First-principles data

Calculations on Si2Cl6 adsorbed on amorphous Si3N4 with 4.3 NH2 and 4.3 NH per nm² (1.16 nm² cell, gas at 10 Pa) with transition-state theory on ωB97M-V//r²SCAN+rVV10 (remark: not checked against measurements; includes a surface proton's move; one patch of a glass that a learned potential made; the slab has a lower form) yield a log10 of the equilibrium fractional coverage by the intact molecule at 250 °C, ignoring reactions of -2.9.
Calculations on RuO4 adsorbed on a full inhibitor layer of (dimethylamino)trimethylsilane (bound by SiMe3(NMe2) + H* → SiC3H9* + C2H7N; 0.7 per nm²) on methylated amorphous SiO2 with 2.8 Si-CH3/nm² and 1.4 OH/nm² (model of SiOCH) (1.45 nm² slab cell, gas phase at 10 Pa) with transition-state theory on rev-vdW-DF2//r²SCAN+rVV10 (remark: not checked against measurements; one patch of a glass that a learned potential made; the slab may have a lower form; with estimated vibrations) yield a log10 of the equilibrium fractional coverage by the intact molecule at 250 °C, ignoring reactions of -7.7.